Simulation summary

Q: What does r2SCAN-D4//ωB97X-D3(BJ) give for gaseous ZnEt(OSiMe3) (name: ethyl(trimethylsiloxo)zinc) (remark: not checked against measurements)?
A: The IP_vert is 8.84 eV and the adiabatic IP is 8.45 eV.

Q: What does transition-state theory on optB88-vdW//r2SCAN+rVV10 give for RuO4 adsorbed on a full inhibitor layer of pyrrole (bound by pyrrole → C4H4N* + ½ H2; 4.0 per nm²), less one molecule per cell, on Cu (111), bare (1.48 nm² slab cell, gas phase at 10 Pa) (remark: not checked against measurements; with estimated vibrations)?
A: The log₁₀ of the equilibrium fractional surface coverage of the undissociated molecule at 250 °C, reactions excluded is 0.0.